DFT results

HSE06 on r2SCAN+rVV10 geometries gives ZB Al0.75Sc0.25N containing 4.17% lutetium (cation basis) (fully relaxed, single Al34Sc12Lu2N48 SQS) (remark: this method missed its lab check) a calculated band gap (counting any defect levels) of 4.0 eV.

r2SCAN on r2SCAN+rVV10 geometries predicts that a surface Si atom (bonded to 3 O, and to O of the adsorbate; 1.3 Å below the adsorbate-free surface's top heavy atom) beside reacted butanal (inserted into a surface Si-O bond) on a-SiO2 functionalized with OH at 4.1 groups/nm² (coverage = 0.69/nm2) (remark: one small patch, and a learned potential made the glass; the surface is metastable, as it has a lower form; other products may be lower) has a Bader charge of Si (ground state) of 3.22 e and a Bader charge of Si (with the core hole, counting its charge) of 3.49 e.

a collision-limit estimate on CCSD(T)//PBE0-D3(BJ) predicts that the gas-phase reaction P(vinyl)3 → P(vinyl)2 + vinyl (remark: not checked against measurements) has a log10 of an upper bound on the high-pressure rate constant in s⁻¹ (200 °C) of -14.6, a log10 of an upper bound on the high-pressure rate constant in s⁻¹ (300 °C) of -8.7 and a log10 of an upper bound on the high-pressure rate constant in s⁻¹ (400 °C) of -4.5.

HSE06 on r2SCAN geometries predicts that a Zn atom (neighbours O at 1.97, 1.97, 1.99 and 2.02 Å; nearest metal Zn at 2.89 Å; 3.48 Å from the defect) at an O vacancy (charge +2; the missing O was bonded to 4 Zn; nearest metals Zn at 1.9 Å, Zn at 2.0 Å, Zn at 2.1 Å, Zn at 2.5 Å and Zn at 2.9 Å) in amorphous oxide of In and Zn in the atomic ratio 1:5 (remark: such values missed their lab check; a learned potential made the glass) has a quadrupole coupling C_Q of ⁶⁷Zn of -13.9 MHz and a field-gradient asymmetry η of 0.76.

r2SCAN with HSE06 band edges predicts that Nb(Ga) in monoclinic Ga2O3 (at the 4i position with 6 O nearest neighbours, average bond length 2.00 Å, with elemental reservoirs) (remark: a lower state may be missing; not checked against measurements) has a formation energy with Fermi level in mid gap of -2.98 eV and a most stable charge with Fermi level in mid gap of 2 e.

RPBE//rev-vdW-DF2 gives the surface reaction PF3* → PF2* + F* on the Si-terminated PtSi(011) surface (axes b < a < c) (remark: not checked against measurements) a reaction energy (each species adsorbed separately) of -1.57 eV.

DFT-r2SCAN predicts that Sb(Sc) in bixbyite Sc2O3 (at the 8a Wyckoff position with 6 O nearest neighbours, average distance 2.12 Å) has a distance from the Sb atom to its nearest neighbour, O (charge +2) of 1.98 Å, a displacement of the Sb atom from the lattice site (charge +2) of 0.01 Å, a distance from the Sb atom to its nearest neighbour, O (charge 0) of 2.17 Å and a displacement of the Sb atom from the lattice site (charge 0) of 0.14 Å.

rev-vdW-DF2 predicts that adsorbed BHCl2 on W(110) has a shortest bond from adsorbate Cl to surface W of 2.55 Å, a shortest bond from adsorbate B to surface W of 2.29 Å, a shortest bond from adsorbate H to surface W of 1.96 Å, a Cl-B bond length within the adsorbate of 1.89 Å and a B-H bond length within the adsorbate of 1.28 Å.